Computed values

Crystal; System; Method; Remark; lg(k_rev/s⁻¹) at 300 °C, site-normalised, unit coverages
the reaction BH3* + F* → BH2* + HF* on Mo(110) precovered with 10.7 F per nm²; 1.12 nm² cell; harmonic transition-state theory on rev-vdW-DF2; "this method missed its lab check on clean surfaces' barriers; the layer rearranges into a higher form than its reference, and a lower one may exist; an adsorbed state may be short-lived; the layer has a lower arrangement that the search missed"; 6.4